| Compound | System | Method | Remark | Result |
|---|---|---|---|---|
| bare Mo(110) surface | reaction MoO2Cl2 → MoO2Cl* + Cl* at a full inhibitor layer of isopropanol (bound by iPrOH → C3H7O* + ½ H2; 3.9 per nm²), 1.54 nm² surface unit cell | r2SCAN+rVV10 | not checked against measurements; the inhibitors move aside, over an unknown barrier | reaction energy with the products still adsorbed, referenced to the separated reactants -4.48 eV |
| reaction MoH* + H* → Mo* + H2* on Mo/N-terminated β-Mo2N(001) | - | r2SCAN+rVV10//rev-vdW-DF2 | this method puts whole depositions too far uphill | reaction energy with each species adsorbed separately 0.60 eV |
| cyclo[CCCH2CH2CCCH2CH2]* → cyclo[CCCH2CH2CCCH2CH]* + H* on Ir(211) | - | r2SCAN+rVV10//rev-vdW-DF2 | not checked against measurements | reaction energy with each species adsorbed separately -0.56 eV |
| the reaction Me-amd* + N2H4* → HMe-amd* + NH2NH* on Ru(10-11) | HMe-amd: N,N'-dimethylacetamidine, Me-amd: N,N'-dimethylacetamidinate | rev-vdW-DF2 | not checked against measurements | reaction energy with each species adsorbed separately -0.40 eV |
| Si(100) (2×1) reconstructed surface with every dimer atom capped by one H | reaction Mo(cht)(CO)3 → Mo(cht)(CO)2* + CO (Mo(cht)(CO)3 = tricarbonyl(cycloheptatriene)molybdenum), 1.18 nm² surface unit cell | r2SCAN+rVV10 | not checked against measurements | reaction energy with the products still adsorbed, referenced to the separated reactants 0.53 eV; reaction energy to the fully separated products, referenced to the separated reactants 0.64 eV; desorption energy E_des of the gas-phase product 0.11 eV |
| methylated a-SiO2 slab modeling SiOCH, bearing 2.8 Si-CH3 groups and 1.4 OH groups per nm² | reaction O-H* + Ge2H6 → O-GeH2(GeH3)* + H2, 1.45 nm² surface unit cell | HSE06-D3(BJ)//r2SCAN+rVV10 | not checked against measurements; one patch of a glass that a learned potential made; the slab may have a lower form | reaction energy with the products still adsorbed, referenced to the separated reactants -0.52 eV; reaction energy to the fully separated products, referenced to the separated reactants -0.45 eV; desorption energy E_des of the gas-phase product 0.08 eV |
| amorphous HfO2 with 6.7 OH per nm² | reaction O-H* + hexyne → O-(hexyne·H)* (hexyne = 3-hexyne), 1.19 nm² cell | optB88-vdW//r2SCAN+rVV10 | not checked against measurements; one patch of a glass that a learned potential made | reaction energy with the products still adsorbed, referenced to the separated reactants -1.92 eV |
| SiF3(ads) → SiF2(ads) + F(ads) on NiSi(010) (Ni/Si termination, b < a < c) | - | RPBE//rev-vdW-DF2 | not checked against measurements | reaction energy with each species adsorbed separately -0.25 eV |
| the reaction cyclo[C(CHCH)CHCHCHCH]* + O* → cyclo[C(CHC)CHCHCHCH]* + OH* on Rh(111) | - | rev-vdW-DF2 | not checked against measurements | reaction energy with each species adsorbed separately 0.29 eV |
| elementary step C2H5* + * → CH3CH* + H* on RuAl(100) with Al termination | - | rev-vdW-DF2 | not checked against measurements | reaction energy with each species adsorbed separately 0.83 eV |
| amorphous SiC:H dielectric whose H atomic fraction is 42% (represented by Si40C44H60) | reaction Si-H + NH3 → Si-NH2 + H2 of one molecule with one Si-H bond, at one 1.49 Å bond picked as typical, with the attacked Si bonded to 1 H, 2 C and 1 Si, and the leaving H to 1 Si | r2SCAN on r2SCAN+rVV10 geometries | the same calculation in r2SCAN+rVV10 missed its lab check on reaction energies; the glass is a bond-switching model | overall reaction energy from the separated molecule and glass to the reacted glass and gaseous by-product (negative if exothermic) -0.05 eV |
| bare (100) face of TiN | reaction C6H6 → C6H5* + H* (by C-H scission, with the H going to the surface's N), 1.16 nm² surface unit cell | r2SCAN+rVV10 | not checked against measurements; its electronic state is in doubt | reaction energy with the products still adsorbed, referenced to the separated reactants 0.59 eV |